Calculated properties

## Sc3AlIn2N6 in C2/m
DFT-PBEsol results
cell volume per atom: 11 Å3/atom